First-principles data

According to SCAN, Mg7CdSi4 (space group P-43m, no. 215) has an energy of mixing from Mg2Si and Cd2Si in the Fm-3m structure of -6.967 meV/atom.